Calculated properties

## O vacancy with added 2 F near the interface of amorphous SiO2 on amorphous InGaZnO4 (model 2), distance from interface 1 into the amorphous SiO2: 0.4 Å
HSE06 results
remark: one site in one model; includes a wider rearrangement of the stack; not checked against measurements
energy required to remove 2 F as free atoms, with the charge staying at 0: 9.43 eV
energy required to remove 2 F as free atoms, with EF at the VBM of amorphous InGaZnO4: 6.33 eV
E_bind(2 F) referenced to free atoms, positive for binding, at EF = midgap of a-InGaZnO4: 8.95 eV
E_bind(2 F) referenced to free atoms, positive for binding, at EF = EC of a-InGaZnO4: 9.43 eV

## O vacancy decorated with 2 F atoms near the amorphous HfO2/amorphous InGaZn4O7 interface, distance from interface 1 into the amorphous HfO2: 1.0 Å
HSE06 results
remark: one site in one model; not checked against measurements
energy required to remove 2 F as free atoms, with the charge staying at 0: 10.92 eV

## an O vacancy with added 2 F near the interface of amorphous Al2O3 on amorphous InGaZnO4, 0.2 Å into the amorphous InGaZnO4 from interface 1
r2SCAN results
remark: one site in one model; a lower structure may be missing; not checked against measurements
energy required to remove 2 F as free atoms, with EF at the VBM of amorphous InGaZnO4: 5.93 eV
E_bind(2 F) referenced to free atoms, positive for binding, at EF = midgap of a-InGaZnO4: 7.32 eV
E_bind(2 F) referenced to free atoms, positive for binding, at EF = EC of a-InGaZnO4: 8.83 eV

## regular C-C bond with added 2 F near the interface of SiO2 on the polar faces of 4H-SiC (model 4), 1.1 Å into the 4H-SiC from its (0001) silicon-face interface with SiO2 (interface 1)
HSE06 results
remark: one site in one model; the passivant doesn't stay bonded at the defect; not checked against measurements
energy required to remove 2 F as free atoms, with the charge staying at -2: 9.04 eV
binding energy (positive if bound) relative to 2 free F atoms (Fermi level at the CBM of 4H-SiC): 7.25 eV

## O vacancy decorated with 2 F atoms near the amorphous Al2O3/amorphous InGaZn4O7 interface, distance from interface 1 into the amorphous InGaZn4O7: 6.4 Å
HISS results
remark: one site in one model; a lower structure may be missing; not checked against measurements
energy required to remove 2 F as free atoms, with EF at the VBM of amorphous InGaZn4O7: 4.17 eV
E_bind(2 F) referenced to free atoms, positive for binding, at EF = midgap of a-InGaZn4O7: 7.57 eV

## O vacancy decorated with 2 F atoms near the amorphous HfO2/amorphous In2O3 interface, distance from interface 1 into the amorphous In2O3: 6.5 Å
HISS results
remark: one site in one model; not checked against measurements
energy required to remove 2 F as free atoms, with the charge staying at +1: 8.40 eV
energy required to remove 2 F as free atoms, with the charge staying at 0: 10.11 eV

## O vacancy decorated with 2 F atoms near the amorphous HfO2/amorphous InGa3Zn2O8 interface, distance from interface 1 into the amorphous HfO2: 2.0 Å
HSE06 results
remark: one site in one model; not checked against measurements
energy required to remove 2 F as free atoms, with the charge staying at +1: 8.50 eV
energy required to remove 2 F as free atoms, with the charge staying at 0: 11.12 eV